Calculated properties

| Formula | Symmetry | System | Theory | Result |
|---|---|---|---|---|
| C49 TiSi2(1 0 0) surface | - | 7.0 Å film | PET-OMAD-S (machine-learned potential) | surface energy 2.10 J/m² |
| HfZrSe2Te2 | P2/m | - | MS2 | density of states within about 0.4 eV of the Fermi level 0.218 states/eV per atom |